Computed values

Q: What does r2SCAN give for the 193Ir Mössbauer spectrum of NbIr3Al2 (space group P4/mmm)?
A: The mean isomer shift δ with respect to metallic iridium is 0.19 mm/s.